Calculated properties

Formula  Case  Method  Remark  Base-10 logarithm of the per-site net rate in s⁻¹ at 150 °C, assuming no competing reactions  Base-10 logarithm of the per-site net rate in s⁻¹ at 250 °C, assuming no competing reactions  Base-10 logarithm of the per-site net rate in s⁻¹ at 350 °C, assuming no competing reactions
amorphous HfO₂ surface bearing 6.7 OH groups per nm²  reaction O-H* + Hf(NMe2)4 → O-Hf(NMe2)3* + HNMe2 (Hf(NMe2)4 = tetrakis(dimethylamido)hafnium) at a full inhibitor layer of FC6H4NH2 (bound by FC6H4NH2 + OH* → C6H5NF* + H2O; 3.3 per nm²), 1.19 nm² cell, gas at 10 Pa  transition-state theory on HSE06-D3(BJ)//r2SCAN+rVV10  not checked against measurements; a surface atom is drawn up, over an unknown barrier; from a constrained structure, not a true saddle; one patch of a glass that a learned potential made; the inhibitors move aside, over an unknown barrier; with estimated vibrations  -10.6  -9.6  -8.9